Computed values

a single substitutional Sn impurity in the surface plane of Rh(110) was studied in r2SCAN+rVV10 on rescaled rev-vdW-DF2 geometries (remark: the same calculation in rev-vdW-DF2 missed its lab check on pure metals; reference state: run without spin, though it may be magnetic), where its segregation energy E_seg with respect to the same type of site at a depth of 5.2 Å (negative if this site is favoured) equals -1.79 eV.

Within r2SCAN+rVV10, an unsupported 5-cation-layer HfO2 (101) slab cleaved from the tetragonal P42/nmc phase (orientation given for a 3.6 × 3.6 × 5.2 Å bulk cell, each surface carrying 5 adsorbed H2O per 45 Å²) (remark: not checked against measurements; it may have no barrier to the lower form; only metastable) is found to have an ECoN in cation layer 1 from the surface (mean of both sides) of 6.6, an ECoN in cation layer 2 from the surface (mean of both sides) of 6.5 and an ECoN in cation layer 3 from the surface (mean of both sides) of 6.6.

single Cr atom on freestanding 1H-WS2 monolayer with an S divacancy formed by removing the top and bottom S atoms of one column was studied in rev-vdW-DF2 on r2SCAN+rVV10 geometries (remark: not checked against measurements; assumes that the spin changes freely), where its energy barrier for passing through the monolayer from the landing site equals 2.88 eV.

The reaction O-MoCl4* + N2H4 → O-MoCl3(NHNH2)* + HCl (co-reactant's ligand exchange; following O-H* + MoCl5 → O-MoCl4* + HCl; the grafted Mo is bonded to one O of the surface) on hydroxylated (101) surface of α-cristobalite SiO2, 4.9 OH nm⁻², all single silanols (surface cell area 1.63 nm²) was studied in rev-vdW-DF2//r2SCAN+rVV10 (remark: r2SCAN+rVV10 missed its lab check on barriers; a lower path may exist), where its energy barrier measured from the adsorbed state equals 1.32 eV, its transition-state energy relative to the separated reactants equals -0.34 eV and its energy barrier of the reverse surface reaction, from adsorbed products equals 0.47 eV.

An As substitutional on N in beta-trisilicon tetranitride (space group P6_3/m) (site N 6h, q=+2, As off-site (interstitial + vacancy type), no ph-e scattering, N_def = 1e20 cm^-3, directional avg.) was studied in HSE06 (partly with r2SCAN force constants) + T-matrix and Boltzmann transport (remark: the same calculation in r2SCAN missed its lab check on dopants that give free carriers; the defect's scattering is probably a little low; this method makes the pure crystal's conductivity far too high; a defect's relative effect may be much too large), where its lattice thermal conductivity reduction at room temperature equals 71 %.

The reaction Si-H* + BuSH → Si-SBu* + H2 (BuSH = butanethiol) on SiC (4H polytype, (0001) surface, one H bound to each top Si) (10 Pa gas pressure, 0.98 nm² cell) was studied in transition-state theory on optB88-vdW//r2SCAN+rVV10 (remark: not checked against measurements; on the hexagonally stacked one of this polytype's two terraces), where its log10[k_des(product) (s⁻¹)] at 250 °C equals 11.6.

Within r2SCAN with semicore states, a Zn atom (bonded to 4 O at 1.95 to 2.10 Å) in InGaZnO4 in the amorphous state (undefected host, quenched structure no. 2) (remark: such values missed their lab check; a learned potential made the glass) is found to have a nuclear quadrupole coupling constant C_Q of ⁶⁷Zn of 21.0 MHz.

Within ωB97X-D3(BJ), the product complex of the gas-phase silylation Cu(iPr-amd) + SiH4 → Cu(SiH3) + HiPr-amd (singlet; HiPr-amd: N,N'-diisopropylacetamidine, iPr-amd: N,N'-diisopropylacetamidinate) is found to have a S − S(separated reactants) at 298 K and 1 bar of -136.5 J/(mol K) and a Σq_Hirshfeld (atoms of reactant 1) of 0.28 e.